CuSbTe (Pnma) / HSE / ΔE$_{f}$: -0.15 eV per atom
Al$_{3}$As$_{2}$Sb (Pmn2$_{1}$) / GGA-PBEsol / ΔE$_{f}$: -0.31 eV per atom
Ni$_{3}$Sn$_{2}$Sb (Cmcm) / PET-OMat-S (machine-learned potential) / ΔE$_{f}$: -0.27 eV per atom
MgZrSc$_{5}$Sn (Amm2) / GGA-PBEsol / ΔE$_{f}$: -0.22 eV per atom
Pb4SnSe4Te (R-3m) / PET-MAD-S 1.6 (machine-learned potential) / ΔE$_{f}$: -0.59 eV per atom
kotulskite (PdTe) (P63/mmc) / DFT-LDA (remark: doubtful: it includes the strain energy of another functional's geometry) / ΔE$_{f}$: -0.31 eV per atom [measured: formation enthalpy -9 kcal/mol, or -0.195 eV/atom (298 K)]
CaLa$_{4}$Au$_{5}$ (P4/mmm) / GGA-PBEsol / ΔE$_{f}$: -0.74 eV per atom
CaBiTeSeBr (C2/m) / TM (remark: doubtful: it includes the strain energy of another functional's geometry) / ΔE$_{f}$: -1.17 eV per atom
SeS$_{7}$ (P1) / r²SCAN+D3(BJ) / ΔE$_{f}$: -0.06 eV per atom
RbNaZnS2 (C2/c) / GGA-PBEsol / ΔE$_{f}$: -1.03 eV per atom
CsKNiCl$_{5}$ (Imm2) / optPBE-vdW / ΔE$_{f}$: -1.49 eV per atom
Ca$_{2}$Mg$_{2}$Ag$_{3}$Au$_{5}$In$_{4}$ (Cm) / mBEEF (remark: doubtful: it includes the strain energy of another functional's geometry) / ΔE$_{f}$: -0.50 eV per atom